Computed values

According to r2SCAN (CP2K, on a learned potential's structure, mesh: 2), the Si hop via Si0–Si2+–O at the (001) Si/SiO2 interface (model A, entry 9, d_Si–Si = 2.36 Å, θ_Si–O–Si = 138°) has a formation energy relative to the atom in crystalline Si of 4.63 eV.